Simulation summary

Q: What does r²SCAN+rVV10 give for the polar o-phase of Hf0.5Zr0.5O2 (Pca2₁) (biaxially strained (0%) (101) film, single Hf16Zr16O64 SQS, coherent polarization reversal through the tetragonal structure)?
A: The cell volume per cation at the saddle point is 33.43 Å³ and the computed bandgap energy (at the transition state) is 4.89 eV.

Q: What does r²SCAN+rVV10 give for polar orthorhombic (Pca21) HfO2 with La on 6.25% of the cation sites and compensating vacancies on 1.56% of the O sites ((001) film at 0% biaxial strain, one quasi-random Hf30La2O63 cell, uniform polarization reversal through the tetragonal structure) (remark: the tetragonal structure is distorted)?
A: The cell volume per cation at the saddle point is 33.91 Å³ and the computed bandgap energy (at the transition state) is 4.10 eV.